Calculated properties

We ran DFT (LDA) on the v(Sc) (q = 0) defect in Y5ScAl4 (#123) (40-atom cell, from the pure elements) (remark: doubtful: it includes the strain energy of another functional's geometry) and found that its formation energy is 1.86 eV.
We ran PET-OMat-S (machine-learned potential) on the La(i) (q = 0) defect in La2Pt3AuAl4 (#115) (40-atom cell, from the pure elements) and found that its formation energy is 1.81 eV.
We ran PET-OMat-S (machine-learned potential) on the v(Al) (q = 0) defect (site 1 of 3) in WAl3 (#25) (32-atom cell, Al-rich) and found that its formation energy is 1.03 eV.
When a neutral O interstitial in Ag2AuGaF6 (C2/m) (30-atom cell, from the pure elements) is calculated with SOGGA (remark: doubtful: it includes the strain energy of another functional's geometry), the formation energy is 1.47 eV.
When the Se(S) (q = 0) defect (site 2 of 2) in a sheet of Sb2SSeTe (20-atom cell, from the pure elements) is calculated with DFT (PBEsol), the formation energy is 0.09 eV.
We ran DFT (r2SCAN) on the Au(V) (q = 0) defect in V6AuSi (#200) (32-atom cell, from the pure elements) (remark: doubtful) and found that its formation energy is 0.80 eV.
When the Fe(Cr) (q = 0) defect in Fe2CrCSn (#123) (30-atom cell, from the pure elements) is calculated with PET-OMat-S (machine-learned potential), the formation energy is 0.05 eV.
We ran DFT (PBEsol) on the v(O) (q = 0) defect (site 10 of 12) in PbBi3Fe3TiO12 (#1) (40-atom cell, from the pure elements) (remark: not the ground state) and found that its formation energy is 3.48 eV.
When the Pd(Cu) (q = 0) defect in Hf4PdCu (#65) (36-atom cell, from the pure elements) is calculated with DFT (PBEsol), the formation energy is -1.05 eV.
We ran DFT (PBEsol) on the v(Sb) (q = 0) defect (next to 2 Al and 2 Ga) in Ga4Al2P3Sb3 (#6) (24-atom cell, from the pure elements) and found that its formation energy is 2.58 eV.
We ran hybrid DFT (HSE06) on a neutral In vacancy (site 1 of 2) in InAl2Sb3 (Pm) (24-atom cell, from the pure elements) (remark: doubtful: it includes the strain energy of another functional's geometry) and found that its formation energy is 3.14 eV.
When a neutral Hf vacancy (11-fold site) in Hf5Sb3 (Fmmm) (32-atom cell, Hf-rich) is calculated with PET-OMAD-S (machine-learned potential), the formation energy is 1.84 eV.
We ran DFT (PBEsol) on a neutral N-on-Cr antisite in NbCrN (P4/nmm) (24-atom cell, from the pure elements) and found that its formation energy is 1.65 eV.
We ran AM05 on the Ni(La) (q = 0) defect in LaZrNi2Ge2 (#164) (24-atom cell, from the pure elements) (remark: doubtful: it includes the strain energy of another functional's geometry) and found that its formation energy is 4.24 eV.
We ran PET-OMAD-S (machine-learned potential) on the v(Te) (q = 0) defect (6-fold site) in Ba2Bi2O2Te3 (#12) (27-atom cell, from the pure elements) and found that its formation energy is 1.83 eV.
We ran DFT (PBEsol) on a neutral Zn-on-In antisite in Ti9ZnIn2 (P4/mmm) (24-atom cell, from the pure elements) and found that its formation energy is 0.22 eV.
When the Mg(Rh) (q = 0) defect (site 2 of 4) in Mg3LaRh8 (#8) (36-atom cell, from the pure elements) is calculated with PET-MAD-S 1.6 (machine-learned potential), the formation energy is -0.23 eV.
We ran hybrid DFT (HSE06) on the v(Pb) (q = 0) defect in MgPb2SnS4 (#2) (32-atom cell, from the pure elements) (remark: doubtful: it includes the strain energy of another functional's geometry) and found that its formation energy is 1.03 eV.
When the v(In) (q = 0) defect (site 1 of 6) in In6AlP5Sb2 (#1) (28-atom cell, from the pure elements) is calculated with r²SCAN+D3(BJ), the formation energy is 2.98 eV.
When a neutral Zn vacancy (site 3 of 3) in Zn6S2Se3Te (P-4m2) (24-atom cell, from the pure elements) is calculated with DFT (LDA) (remark: doubtful: it includes the strain energy of another functional's geometry), the formation energy is 3.63 eV.
When the v(Ba) (q = 0) defect (11-fold site) in Ba6RhSb2 (#157) (27-atom cell, from the pure elements) is calculated with DFT (PBEsol) (remark: doubtful: a label or description may not fit the structure that was computed), the formation energy is 0.58 eV.
We ran DFT (PBEsol) on the Au(i) (q = 0) defect in Au3In4 (#12) (28-atom cell, Au-rich) and found that its formation energy is 0.25 eV.
When the H(i) (q = 0) defect in MnFeAl12 (#38) (28-atom cell, from the pure elements) is calculated with rev-vdW-DF2 (remark: doubtful: it includes the strain energy of another functional's geometry), the formation energy is 0.45 eV.
When the v(Se) (q = 0) defect (site 6 of 6) in a sheet of PdCo2Ta4Se12 (38-atom cell, from the pure elements) is calculated with MACE-MPA-0 (machine-learned potential), the formation energy is 2.21 eV.